Relaxed structures from a DFT study of CH3O adsorbed on Ir(211) precovered with 1.6 acac per nm²

They can include metastable forms and reference structures, such as a clean host or a free molecule. Learned potentials proposed many of the starting structures, and made any amorphous part.

A slab (C16H24Ir120O7), relaxed in rev-vdW-DF2 with the first 60 atoms held:
167
Lattice="13.643 0 0 -2.7286 13.3674 0 0 0 27.5" pbc="T T F"
Ir 6.822 0 6
Ir -0.273 1.337 6
Ir 6.276 2.674 6
Ir -0.819 4.01 6
Ir 5.73 5.347 6
Ir -1.364 6.684 6
Ir 5.184 8.02 6
Ir -1.91 9.357 6
Ir 4.639 10.694 6
Ir -2.456 12.031 6
Ir 2.183 0.446 6.788
Ir 8.732 1.782 6.788
Ir 1.637 3.119 6.788
Ir 8.186 4.456 6.788
Ir 1.091 5.792 6.788
Ir 7.64 7.129 6.788
Ir 0.546 8.466 6.788
Ir 7.094 9.803 6.788
Ir 0 11.139 6.788
Ir 6.549 12.476 6.788
Ir 11.187 0.891 7.575
Ir 4.093 2.228 7.575
Ir 10.642 3.565 7.575
Ir 3.547 4.901 7.575
Ir 10.096 6.238 7.575
Ir 3.002 7.575 7.575
Ir 9.55 8.912 7.575
Ir 2.456 10.248 7.575
Ir 9.004 11.585 7.575
Ir 1.91 12.922 7.575
Ir 0 0 8.363
Ir 6.549 1.337 8.363
Ir -0.546 2.674 8.363
Ir 6.003 4.01 8.363
Ir -1.091 5.347 8.363
Ir 5.457 6.684 8.363
Ir -1.637 8.02 8.363
Ir 4.912 9.357 8.363
Ir -2.183 10.694 8.363
Ir 4.366 12.031 8.363
Ir 9.004 0.446 9.151
Ir 1.91 1.782 9.151
Ir 8.459 3.119 9.151
Ir 1.364 4.456 9.151
Ir 7.913 5.792 9.151
Ir 0.819 7.129 9.151
Ir 7.367 8.466 9.151
Ir 0.273 9.803 9.151
Ir 6.822 11.139 9.151
Ir -0.273 12.476 9.151
Ir 4.366 0.891 9.938
Ir 10.914 2.228 9.938
Ir 3.82 3.565 9.938
Ir 10.369 4.901 9.938
Ir 3.274 6.238 9.938
Ir 9.823 7.575 9.938
Ir 2.729 8.912 9.938
Ir 9.277 10.248 9.938
Ir 2.183 11.585 9.938
Ir 8.732 12.922 9.938
Ir 13.335 1.332 10.715
Ir 6.249 2.671 10.718
Ir 12.798 4.006 10.713
Ir 5.703 5.344 10.716
Ir 12.252 6.684 10.716
Ir 5.147 8.011 10.718
Ir 11.702 9.352 10.723
Ir 4.613 10.694 10.713
Ir 11.161 12.024 10.714
Ir 4.06 13.36 10.717
Ir 2.15 0.438 11.45
Ir 8.697 1.777 11.454
Ir 1.606 3.117 11.459
Ir 8.164 4.456 11.452
Ir 1.071 5.791 11.451
Ir 7.609 7.123 11.457
Ir 0.523 8.462 11.46
Ir 7.062 9.791 11.461
Ir -0.026 11.139 11.462
Ir 6.526 12.477 11.458
Ir 11.202 0.901 12.332
Ir 4.095 2.223 12.266
Ir 10.643 3.562 12.264
Ir 3.553 4.904 12.299
Ir 10.102 6.247 12.297
Ir 9.565 8.899 12.332
Ir 2.468 10.252 12.28
Ir 9.01 11.582 12.252
Ir 1.915 12.924 12.326
Ir 3.006 7.57 12.35
Ir 6.556 1.328 13.12
Ir -0.531 2.676 13.13
Ir 6.018 4.01 13.12
Ir 12.546 5.348 13.101
Ir 5.459 6.69 13.137
Ir -1.617 8.018 13.138
Ir 4.912 9.351 13.085
Ir -2.172 10.696 13.136
Ir 4.382 12.037 13.111
Ir -2.729 13.364 13.125
Ir 9.014 0.456 13.789
Ir 1.868 1.758 13.762
Ir 8.42 3.103 13.762
Ir 1.304 4.474 13.765
Ir 7.854 5.801 13.766
Ir 0.81 7.125 13.777
Ir 7.354 8.47 13.784
Ir 0.251 9.794 13.751
Ir 6.771 11.127 13.763
Ir -0.294 12.494 13.782
Ir 3.734 3.537 14.538
Ir 10.284 4.88 14.534
Ir 9.194 10.234 14.535
Ir 8.644 12.896 14.539
Ir 4.269 0.892 14.572
Ir 10.834 2.226 14.584
Ir 3.212 6.199 14.564
Ir 9.759 7.561 14.561
Ir 2.122 11.585 14.58
Ir 2.638 8.886 14.65
O 4.271 9.414 15.989
O 9.171 11.623 16.124
H -2.426 12.097 16.244
H 6.684 3.352 16.296
H -0.389 4.784 16.289
O 4.713 1.576 16.425
C 4.59 2.935 16.407
O 11.321 2.962 16.404
C 11.168 4.316 16.392
O 1.646 9.366 16.41
C 4.217 10.555 16.532
C 3.026 11.381 16.513
H 5.931 11.782 16.542
C 3.217 3.477 16.587
C 9.779 4.822 16.587
O 3.163 5.888 16.633
O 9.7 7.232 16.637
C 1.72 10.699 16.566
H 5.698 4.755 16.8
H 12.238 6.161 16.794
H 2.494 2.707 16.89
C 5.814 3.665 16.893
H 9.089 4.029 16.906
C 12.373 5.074 16.881
C 10.355 11.883 16.896
H -0.361 10.985 16.97
H 3.101 12.349 17.019
C 2.971 4.779 17.209
C 9.495 6.117 17.198
C 5.451 11.045 17.218
H 6.16 10.224 17.377
C 0.608 11.286 17.393
H 0.67 12.382 17.423
H 10.564 10.994 17.511
H 10.156 12.753 17.542
H 6 3.397 17.95
H 12.555 4.81 17.939
H 5.219 11.564 18.159
H 0.674 10.887 18.421
H 7.805 5.851 18.457
H 1.394 4.406 18.587
C 2.419 4.815 18.602
C 8.865 6.142 18.559
H 2.386 5.845 18.975
H 8.908 7.153 18.982
H 9.338 5.416 19.234
H 3.007 4.175 19.276

A slab (C16H24Ir120O7), relaxed in rev-vdW-DF2 with the first 60 atoms held:
167
Lattice="13.643 0 0 -2.7286 13.3674 0 0 0 27.5" pbc="T T F"
Ir 6.822 0 6
Ir -0.273 1.337 6
Ir 6.276 2.674 6
Ir -0.819 4.01 6
Ir 5.73 5.347 6
Ir -1.364 6.684 6
Ir 5.184 8.02 6
Ir -1.91 9.357 6
Ir 4.639 10.694 6
Ir -2.456 12.031 6
Ir 2.183 0.446 6.788
Ir 8.732 1.782 6.788
Ir 1.637 3.119 6.788
Ir 8.186 4.456 6.788
Ir 1.091 5.792 6.788
Ir 7.64 7.129 6.788
Ir 0.546 8.466 6.788
Ir 7.094 9.803 6.788
Ir 0 11.139 6.788
Ir 6.549 12.476 6.788
Ir 11.187 0.891 7.575
Ir 4.093 2.228 7.575
Ir 10.642 3.565 7.575
Ir 3.547 4.901 7.575
Ir 10.096 6.238 7.575
Ir 3.002 7.575 7.575
Ir 9.55 8.912 7.575
Ir 2.456 10.248 7.575
Ir 9.004 11.585 7.575
Ir 1.91 12.922 7.575
Ir 0 0 8.363
Ir 6.549 1.337 8.363
Ir -0.546 2.674 8.363
Ir 6.003 4.01 8.363
Ir -1.091 5.347 8.363
Ir 5.457 6.684 8.363
Ir -1.637 8.02 8.363
Ir 4.912 9.357 8.363
Ir -2.183 10.694 8.363
Ir 4.366 12.031 8.363
Ir 9.004 0.446 9.151
Ir 1.91 1.782 9.151
Ir 8.459 3.119 9.151
Ir 1.364 4.456 9.151
Ir 7.913 5.792 9.151
Ir 0.819 7.129 9.151
Ir 7.367 8.466 9.151
Ir 0.273 9.803 9.151
Ir 6.822 11.139 9.151
Ir -0.273 12.476 9.151
Ir 4.366 0.891 9.938
Ir 10.914 2.228 9.938
Ir 3.82 3.565 9.938
Ir 10.369 4.901 9.938
Ir 3.274 6.238 9.938
Ir 9.823 7.575 9.938
Ir 2.729 8.912 9.938
Ir 9.277 10.248 9.938
Ir 2.183 11.585 9.938
Ir 8.732 12.922 9.938
Ir 6.794 0 10.714
Ir 13.342 1.332 10.713
Ir 6.245 2.666 10.718
Ir 12.802 4.011 10.709
Ir 5.707 5.344 10.709
Ir 12.245 6.676 10.718
Ir 5.153 8.016 10.718
Ir 11.703 9.356 10.723
Ir 4.615 10.688 10.71
Ir 11.158 12.023 10.722
Ir 8.707 1.774 11.448
Ir 6.527 12.466 11.447
Ir 2.153 0.44 11.457
Ir 1.617 3.113 11.456
Ir 8.16 4.452 11.453
Ir 1.056 5.791 11.469
Ir 7.606 7.133 11.484
Ir 0.509 8.46 11.457
Ir 7.069 9.792 11.487
Ir -0.024 11.137 11.454
Ir 11.188 0.879 12.295
Ir 4.109 2.216 12.332
Ir 10.651 3.562 12.265
Ir 3.552 4.899 12.254
Ir 10.111 6.227 12.32
Ir 3.015 7.586 12.332
Ir 9.544 8.91 12.291
Ir 2.458 10.245 12.265
Ir 9.01 11.594 12.344
Ir 1.915 12.931 12.297
Ir 0.002 0.008 13.112
Ir 6.569 1.338 13.145
Ir -0.522 2.68 13.1
Ir 6.009 4.017 13.13
Ir 12.548 5.352 13.136
Ir 5.46 6.671 13.106
Ir -1.632 8.011 13.12
Ir 4.918 9.364 13.107
Ir -2.165 10.697 13.139
Ir 4.362 12.036 13.109
Ir 8.414 3.113 13.749
Ir 8.963 0.425 13.761
Ir 1.896 1.793 13.781
Ir 1.314 4.445 13.773
Ir 7.925 5.775 13.776
Ir 0.836 7.141 13.794
Ir 7.339 8.453 13.835
Ir 0.233 9.784 13.764
Ir 6.768 11.174 13.77
Ir -0.329 12.487 13.767
Ir 10.864 2.239 14.515
Ir 3.745 3.549 14.539
Ir 3.197 6.219 14.546
Ir 9.792 7.556 14.549
Ir 2.097 11.564 14.531
Ir 4.301 0.879 14.562
Ir 10.291 4.856 14.592
Ir 2.654 8.91 14.588
Ir 9.195 10.233 14.589
Ir 8.692 12.94 14.579
O 6.8 8.423 15.915
O 3.8 4.956 16.1
H 5.86 5.395 16.175
H 5.067 11.542 16.29
H 0.522 1.397 16.355
O 3.17 9.668 16.396
C 2.989 11.019 16.387
C 11.665 2.285 16.485
C 10.331 2.863 16.546
H 12.495 2.998 16.544
O 10.278 4.232 16.512
O 9.902 7.994 16.492
C 9.82 9.345 16.53
H -2.529 13.016 16.504
O 4.214 0.54 16.637
C 12.067 0.879 16.563
H -1.723 9.772 16.573
C 8.5 9.999 16.587
C 1.591 11.497 16.586
O 8.506 13.235 16.666
C -0.114 0.643 16.846
H 8.216 2.557 16.758
C 5.004 5.212 16.845
C 7.289 9.19 16.777
H 4.009 12.889 16.785
H 0.914 10.693 16.903
C 4.175 11.807 16.879
H 9.217 1.115 17.143
C 9.154 2.208 17.216
C 11.02 10.001 17.164
H 8.498 10.937 17.155
H 10.891 11.088 17.228
C 1.284 12.788 17.193
H 5.205 4.332 17.475
H 4.831 6.099 17.474
H 0.039 0.723 17.939
H 4.363 11.556 17.939
H 5.568 8.884 18.018
C 6.603 9.238 18.109
H 11.157 9.586 18.178
H 9.149 2.503 18.281
H 6.632 10.255 18.524
H -0.39 12.422 18.455
C 0.643 12.803 18.549
H 7.156 8.584 18.805
H 3.336 0.456 18.948
H 1.167 12.132 19.245

A slab (C16H24Ir120O7), relaxed in rev-vdW-DF2 with the first 60 atoms held:
167
Lattice="13.643 0 0 -2.7286 13.3674 0 0 0 27.5" pbc="T T F"
Ir 6.822 0 6
Ir -0.273 1.337 6
Ir 6.276 2.674 6
Ir -0.819 4.01 6
Ir 5.73 5.347 6
Ir -1.364 6.684 6
Ir 5.184 8.02 6
Ir -1.91 9.357 6
Ir 4.639 10.694 6
Ir -2.456 12.031 6
Ir 2.183 0.446 6.788
Ir 8.732 1.782 6.788
Ir 1.637 3.119 6.788
Ir 8.186 4.456 6.788
Ir 1.091 5.792 6.788
Ir 7.64 7.129 6.788
Ir 0.546 8.466 6.788
Ir 7.094 9.803 6.788
Ir 0 11.139 6.788
Ir 6.549 12.476 6.788
Ir 11.187 0.891 7.575
Ir 4.093 2.228 7.575
Ir 10.642 3.565 7.575
Ir 3.547 4.901 7.575
Ir 10.096 6.238 7.575
Ir 3.002 7.575 7.575
Ir 9.55 8.912 7.575
Ir 2.456 10.248 7.575
Ir 9.004 11.585 7.575
Ir 1.91 12.922 7.575
Ir 0 0 8.363
Ir 6.549 1.337 8.363
Ir -0.546 2.674 8.363
Ir 6.003 4.01 8.363
Ir -1.091 5.347 8.363
Ir 5.457 6.684 8.363
Ir -1.637 8.02 8.363
Ir 4.912 9.357 8.363
Ir -2.183 10.694 8.363
Ir 4.366 12.031 8.363
Ir 9.004 0.446 9.151
Ir 1.91 1.782 9.151
Ir 8.459 3.119 9.151
Ir 1.364 4.456 9.151
Ir 7.913 5.792 9.151
Ir 0.819 7.129 9.151
Ir 7.367 8.466 9.151
Ir 0.273 9.803 9.151
Ir 6.822 11.139 9.151
Ir -0.273 12.476 9.151
Ir 4.366 0.891 9.938
Ir 10.914 2.228 9.938
Ir 3.82 3.565 9.938
Ir 10.369 4.901 9.938
Ir 3.274 6.238 9.938
Ir 9.823 7.575 9.938
Ir 2.729 8.912 9.938
Ir 9.277 10.248 9.938
Ir 2.183 11.585 9.938
Ir 8.732 12.922 9.938
Ir 13.335 1.332 10.715
Ir 6.249 2.671 10.718
Ir 12.798 4.006 10.713
Ir 5.703 5.344 10.716
Ir 12.252 6.684 10.716
Ir 5.147 8.011 10.717
Ir 11.702 9.352 10.723
Ir 4.613 10.694 10.713
Ir 11.161 12.024 10.714
Ir 4.06 13.36 10.717
Ir 2.151 0.438 11.45
Ir 8.697 1.777 11.454
Ir 1.606 3.117 11.459
Ir 8.164 4.455 11.452
Ir 1.071 5.791 11.451
Ir 7.609 7.123 11.457
Ir 0.523 8.462 11.46
Ir 7.062 9.791 11.461
Ir -0.025 11.139 11.462
Ir 6.526 12.477 11.458
Ir 11.202 0.901 12.332
Ir 4.095 2.223 12.266
Ir 10.643 3.562 12.264
Ir 3.553 4.904 12.299
Ir 10.102 6.247 12.297
Ir 9.566 8.899 12.332
Ir 2.468 10.252 12.28
Ir 9.01 11.582 12.252
Ir 1.915 12.925 12.326
Ir 3.006 7.57 12.35
Ir 6.557 1.328 13.12
Ir -0.531 2.676 13.13
Ir 6.018 4.01 13.12
Ir 12.546 5.348 13.1
Ir 5.459 6.69 13.137
Ir -1.617 8.018 13.138
Ir 4.913 9.351 13.085
Ir -2.171 10.696 13.136
Ir 4.382 12.037 13.111
Ir -2.729 13.364 13.125
Ir 9.014 0.456 13.79
Ir 1.868 1.758 13.762
Ir 8.42 3.103 13.762
Ir 1.304 4.474 13.765
Ir 7.854 5.801 13.766
Ir 0.81 7.125 13.777
Ir 7.354 8.47 13.784
Ir 0.251 9.795 13.751
Ir 6.772 11.127 13.763
Ir -0.294 12.494 13.782
Ir 3.734 3.538 14.538
Ir 10.284 4.88 14.534
Ir 9.194 10.234 14.535
Ir 8.644 12.896 14.54
Ir 4.269 0.892 14.572
Ir 10.834 2.226 14.584
Ir 3.212 6.199 14.564
Ir 9.759 7.56 14.561
Ir 2.122 11.585 14.58
Ir 2.638 8.886 14.65
O 4.276 9.417 15.985
O 9.173 11.623 16.123
H -2.424 12.097 16.241
H 6.685 3.353 16.295
H -0.386 4.782 16.286
O 4.714 1.576 16.425
C 4.59 2.935 16.408
O 11.323 2.962 16.404
C 11.17 4.316 16.391
O 1.651 9.366 16.413
C 4.221 10.558 16.528
C 3.028 11.382 16.512
C 3.218 3.478 16.588
C 9.782 4.822 16.588
O 3.163 5.888 16.633
O 9.704 7.233 16.638
C 1.724 10.698 16.567
H 5.875 11.868 16.603
H 5.699 4.755 16.8
H 12.243 6.16 16.792
H 2.495 2.708 16.89
C 5.815 3.665 16.893
H 9.093 4.03 16.908
C 12.377 5.073 16.88
C 10.357 11.883 16.895
H -0.357 10.984 16.974
H 3.103 12.35 17.017
C 2.973 4.779 17.21
C 9.499 6.117 17.199
C 5.452 11.051 17.22
H 6.201 10.254 17.294
C 0.612 11.285 17.396
H 0.674 12.382 17.425
H 10.567 10.994 17.51
H 10.16 12.754 17.541
H 6.001 3.397 17.95
H 12.56 4.809 17.938
H 5.218 11.473 18.208
H 0.68 10.887 18.424
H 7.805 5.875 18.457
H 1.421 4.369 18.607
C 2.429 4.816 18.606
C 8.871 6.144 18.561
H 2.365 5.849 18.966
H 8.934 7.15 18.992
H 9.33 5.403 19.23
H 3.047 4.207 19.284

A slab (C16H24Ir120O7), relaxed in rev-vdW-DF2 with the first 60 atoms held:
167
Lattice="13.643 0 0 -2.7286 13.3674 0 0 0 27.5" pbc="T T F"
Ir 6.822 0 6
Ir -0.273 1.337 6
Ir 6.276 2.674 6
Ir -0.819 4.01 6
Ir 5.73 5.347 6
Ir -1.364 6.684 6
Ir 5.184 8.02 6
Ir -1.91 9.357 6
Ir 4.639 10.694 6
Ir -2.456 12.031 6
Ir 2.183 0.446 6.788
Ir 8.732 1.782 6.788
Ir 1.637 3.119 6.788
Ir 8.186 4.456 6.788
Ir 1.091 5.792 6.788
Ir 7.64 7.129 6.788
Ir 0.546 8.466 6.788
Ir 7.094 9.803 6.788
Ir 0 11.139 6.788
Ir 6.549 12.476 6.788
Ir 11.187 0.891 7.575
Ir 4.093 2.228 7.575
Ir 10.642 3.565 7.575
Ir 3.547 4.901 7.575
Ir 10.096 6.238 7.575
Ir 3.002 7.575 7.575
Ir 9.55 8.912 7.575
Ir 2.456 10.248 7.575
Ir 9.004 11.585 7.575
Ir 1.91 12.922 7.575
Ir 0 0 8.363
Ir 6.549 1.337 8.363
Ir -0.546 2.674 8.363
Ir 6.003 4.01 8.363
Ir -1.091 5.347 8.363
Ir 5.457 6.684 8.363
Ir -1.637 8.02 8.363
Ir 4.912 9.357 8.363
Ir -2.183 10.694 8.363
Ir 4.366 12.031 8.363
Ir 9.004 0.446 9.151
Ir 1.91 1.782 9.151
Ir 8.459 3.119 9.151
Ir 1.364 4.456 9.151
Ir 7.913 5.792 9.151
Ir 0.819 7.129 9.151
Ir 7.367 8.466 9.151
Ir 0.273 9.803 9.151
Ir 6.822 11.139 9.151
Ir -0.273 12.476 9.151
Ir 4.366 0.891 9.938
Ir 10.914 2.228 9.938
Ir 3.82 3.565 9.938
Ir 10.369 4.901 9.938
Ir 3.274 6.238 9.938
Ir 9.823 7.575 9.938
Ir 2.729 8.912 9.938
Ir 9.277 10.248 9.938
Ir 2.183 11.585 9.938
Ir 8.732 12.922 9.938
Ir 13.335 1.332 10.715
Ir 6.249 2.671 10.718
Ir 12.798 4.006 10.713
Ir 5.703 5.344 10.716
Ir 12.252 6.684 10.716
Ir 5.147 8.011 10.717
Ir 11.702 9.352 10.723
Ir 4.613 10.694 10.713
Ir 11.161 12.024 10.714
Ir 4.06 13.36 10.717
Ir 2.151 0.438 11.45
Ir 8.697 1.777 11.454
Ir 1.606 3.117 11.459
Ir 8.164 4.455 11.452
Ir 1.071 5.791 11.451
Ir 7.609 7.123 11.457
Ir 0.523 8.462 11.46
Ir 7.062 9.791 11.461
Ir -0.025 11.139 11.462
Ir 6.526 12.477 11.458
Ir 11.202 0.901 12.332
Ir 4.095 2.223 12.266
Ir 10.643 3.562 12.264
Ir 3.553 4.904 12.299
Ir 10.102 6.247 12.297
Ir 9.566 8.899 12.332
Ir 2.468 10.252 12.28
Ir 9.01 11.582 12.252
Ir 1.915 12.924 12.326
Ir 3.006 7.57 12.35
Ir 6.557 1.328 13.12
Ir -0.531 2.676 13.13
Ir 6.018 4.01 13.12
Ir 12.546 5.348 13.1
Ir 5.459 6.69 13.137
Ir -1.617 8.018 13.138
Ir 4.913 9.351 13.085
Ir -2.171 10.696 13.136
Ir 4.382 12.037 13.111
Ir -2.729 13.364 13.124
Ir 9.014 0.456 13.79
Ir 1.868 1.758 13.762
Ir 8.42 3.103 13.762
Ir 1.304 4.474 13.765
Ir 7.854 5.801 13.766
Ir 0.81 7.125 13.777
Ir 7.354 8.47 13.784
Ir 0.251 9.795 13.751
Ir 6.772 11.127 13.763
Ir -0.294 12.494 13.782
Ir 3.734 3.538 14.538
Ir 10.284 4.88 14.533
Ir 9.194 10.234 14.535
Ir 8.644 12.896 14.54
Ir 4.269 0.892 14.572
Ir 10.834 2.226 14.584
Ir 3.212 6.199 14.564
Ir 9.759 7.56 14.561
Ir 2.122 11.585 14.58
Ir 2.638 8.885 14.65
O 4.275 9.415 15.985
O 9.172 11.622 16.124
H -2.425 12.096 16.242
H 6.684 3.354 16.296
H -0.387 4.787 16.286
O 4.714 1.576 16.425
C 4.59 2.935 16.408
O 11.324 2.963 16.403
C 11.17 4.317 16.391
O 1.65 9.367 16.412
C 4.222 10.556 16.529
C 3.03 11.382 16.512
C 3.217 3.477 16.587
C 9.78 4.821 16.587
O 3.161 5.887 16.633
O 9.7 7.232 16.637
C 1.724 10.699 16.567
H 5.893 11.843 16.583
H 5.697 4.755 16.802
H 12.239 6.163 16.794
H 2.494 2.707 16.889
C 5.814 3.665 16.894
H 9.092 4.027 16.907
C 12.375 5.076 16.88
C 10.357 11.883 16.895
H -0.356 10.987 16.974
H 3.105 12.35 17.017
C 2.971 4.779 17.21
C 9.492 6.116 17.196
C 5.453 11.048 17.218
H 6.191 10.243 17.315
C 0.613 11.287 17.396
H 0.676 12.383 17.426
H 10.566 10.993 17.51
H 10.159 12.753 17.541
H 12.559 4.811 17.938
H 6 3.396 17.95
H 5.221 11.498 18.194
H 7.793 5.855 18.444
H 0.681 10.888 18.424
H 1.425 4.356 18.61
C 2.428 4.815 18.606
C 8.854 6.141 18.553
H 2.352 5.848 18.962
H 8.899 7.15 18.979
H 9.319 5.411 19.23
H 3.054 4.216 19.285
